Calculated properties

formula; space group; system; functional; remark; result
MoGeSi; I4mm, no. 107; neutral Ge on the Si site, periodic cell with 27 atoms; DFT-PBEsol; -; DOS near EF (about ±0.4 eV) 0.183 states/eV per atom
ZrOS; P213; (001) surface, 5.7 Å film; DFT (LDA); doubtful: it includes the strain energy of another functional's geometry; γ_surf 1.5 J m⁻²